ZrO₂ (space group #60) was studied in DFT (PBE), where its crystal density equals 5.405 g/cc, its average nearest-neighbour interatomic distance equals 2.049 Å, its cell length a equals 4.977 Å, its unit-cell edge length b equals 5.785 Å, its c-axis lattice parameter equals 5.260 Å and its average nearest-neighbor distance at the 6-coordinate Zr site equals 2.118 Å. Measurements on ZrO2 (phase not stated) find a density of 6.1 g/cm³ (ceramic, hot isostatically pressed).
Ga3AlSb4 (space group Amm2) was studied in DFT-LDA, where its crystal density equals 5.352 g/cc and its average nearest-neighbour interatomic distance equals 2.627 Å.
Within DFT (PBEsol), Ru₂C₃ (space group #194) is found to have a crystal density of 8.698 g/cc, an average nearest-neighbour interatomic distance of 1.865 Å, a cell length a of 2.649 Å, a c-axis lattice parameter of 14.97 Å and a mean first-shell distance ⟨R⟩ for the C site of 1.813 Å.
Within DFT (PBEsol), Sc2PdO3S (space group P-6m2) is found to have a crystal density of 4.581 g/cc, an average nearest-neighbour interatomic distance of 2.106 Å, a cell length a of 3.386 Å, a c-axis lattice parameter of 10.09 Å and an average nearest-neighbor distance at the 3-coordinate Pd site of 1.955 Å.